Computed values

| Crystal | Symmetry | System | Theory | Result |
|---|---|---|---|---|
| hexagonal Co₃Ir | P-6m2 | biaxially strained by +1% in the (0001) plane | WC | density of states within about 0.2 eV of the Fermi level 1.296 states/eV per atom; mean Fermi velocity 2.577 10⁵ m/s; spin polarisation near the Fermi level 1.26 %; largest spin moment on one atom 1.704 μB |
| hexagonal CaPd₅ | P6/mmm | - | MACE-MPA-0 (machine-learned potential) | shear modulus (Hill average) 44.76 GPa; Young's modulus (Hill average) 117.4 GPa; elastic constant C11 154.2 GPa; elastic constant C12 69.39 GPa; elastic constant C13 73.26 GPa; elastic constant C33 198.8 GPa |
| 1T-VTe2 | P-3m1 | - | r2SCAN+rVV10 | magnetic moment 0.43 μB per atom |
| CdPbSi2O7 | C2 | - | PBE | electron effective mass 0.36 electron masses |